Computed values

compound  case  functional  remark  furthest extent of the film's nitrogen beyond its last cation layer towards the electrode [angstrom]
wurtzite Al0.67Sc0.33N(0001) capacitor with short-circuited Mo(110) electrodes  8 cation planes thick, ordered alloy with zigzag chains of the rarer cation, bcc Mo strained to fit the film, abrupt single-domain model, with 1/3 H added for each outermost cation at its top interface, polarized away from the top interface, at the interface that the polarization points away from  r2SCAN+rVV10  not checked against measurements  0.89